Simulation summary

r²SCAN run on Co1 S4 Zr2 [Cm] finished: electronic DOS in a window of about ±0.2 eV centered on the Fermi energy = 0.242 states/eV per atom, spin polarization near EF = -88.85 %, highest spin moment of any atom = 1.293 μB
mTASK run on In2S3 (diindium trisulfide) [Cm], atomically thin sheet, 3 layers thick (remark: doubtful) finished: CBM depth below vacuum = 4.4 eV
HSE06 run on C1 Sc1 Sn1 Zr1 [P-6m2], (11-20) surface, t_film = 8.3 Å finished: calculated electronic band gap = 0.0 eV
r²SCAN run on Ga1 Ru2 Sc3 [P4/mmm] finished: V/N = 17 A^3/atom
HSE06 run on Bi1 Mg2 Pd1 [P4/mmm], Zn replacing Mg, 1-in-16 replacement finished: electronic DOS in a window of about ±0.4 eV centered on the Fermi energy = 0.304 states/eV per atom
r²SCAN run on Fr1 H3 K2 [P-3m1] (remark: doubtful) finished: me* = 0.52 mₑ
RS-DDH run on La3 Lu1 O6 [Pm], S replacing O (site 1 of 6), 1-in-18 replacement finished: calculated largest gap near EF = 5.232 eV, calculated ε(lowest unoccupied) − ε(highest occupied) = 5.232 eV
HSE06 run on Al8 La1 Sc3 [P3m1] finished: electronic DOS in a window of about ±0.4 eV centered on the Fermi energy = 0.457 states/eV per atom
HSE06 run on Be1 Cd1 Se2 [Pna21], (100) surface, t_film = 6.7 Å finished: mean distance to the closest neighbouring atom = 2.267 Å, film thickness measured between the outermost atomic centers = 5.112 Å, shortest interatomic distance = 2.110 Å
r²SCAN run on Al1 In2 Sc3 [P4/mmm], neutral Al vacancy, cell size N_atoms = 24 finished: electronic DOS in a window of about ±0.4 eV centered on the Fermi energy = 0.794 states/eV per atom
mBEEF run on Ca4 In3 Mg1 [R-3m] (remark: doubtful: it includes the strain energy of another functional's geometry) finished: ΔEf = -0.4 eV per atom
LDA run on Cd3 Se1 Te2 [C222], As replacing Te (site 2 of 3), As doping level: 12.5% (remark: doubtful) finished: net spin magnetic moment per cell = 0.207 μB, highest spin moment of any atom = 0.086 μB
PBEsol run on Ca5ZnIn4 [P4/mmm] finished: ΔEf = -0.4 eV per atom
HSE06 run on F6 In1 Mn1 V1 [P312], (11-20) surface, t_film = 5.5 Å finished: IP = 6.5 eV
MGGAC run on As1 Na1 S2 [Cc], P replacing S (4-fold site), 1-in-16 replacement finished: net spin magnetic moment per cell = 1.018 μB, highest spin moment of any atom = 0.292 μB
PBEsol run on ScCuSe2 [P2/m], I substituting for Se (next to 2 Cu and 3 Sc), 1 in 16 finished: cell length a = 6.298 Å, length of lattice vector b = 3.864 Å, c = 6.640 Å, mean dopant–neighbour distance over the 5 closest atoms = 3.042 Å, relative change in volume per atom = 0.934 %
r²SCAN run on Al1 Ni1 P1 [F-43m], (110) surface, t_film = 3.8 Å finished: mean distance to the closest neighbouring atom = 2.296 Å, film thickness measured between the outermost atomic centers = 2.013 Å, shortest interatomic distance = 2.279 Å
PBEsol run on Ir1 Pt3 Sb8 [R-3] finished: ΔEf = -0.4 eV per atom
TASK run on ordered AlAs0.5Sb0.5 [Amm2], (110) surface, t_film = 7.7 Å finished: calculated electronic band gap = 0.0 eV
r2SCAN+SOC run on ordered In0.4Ga0.6As0.2Sb0.8 [Imm2], (100) surface, t_film = 8.7 Å (remark: doubtful: it includes the strain energy of another functional's geometry) finished: specific surface energy = 0.5 J m⁻²
MS-B86bl run on Na [Im-3m] finished: electronic DOS in a window of about ±0.4 eV centered on the Fermi energy = 0.483 states/eV per atom
HSE06 run on La1 O2 [P-1], (010) surface, t_film = 12.7 Å finished: electronic DOS in a window of about ±0.2 eV centered on the Fermi energy = 0.505 states/eV per atom
LDA run on F3 O4 P1 Sn3 [P1], H replacing O (1-fold site), 1-in-12 replacement finished: net spin magnetic moment per cell = 1 μB, highest spin moment of any atom = 0.296 μB
PBEsol+D3(BJ) run on ordered Mg0.5Zn0.5O [Cmmm], neutral Zn vacancy (site 2 of 2), cell size N_atoms = 24 (remark: doubtful: the moment doesn't fit the electron count, so bands are partly filled on this k-mesh) finished: net spin magnetic moment per cell = 1.271 μB, highest spin moment of any atom = 0.175 μB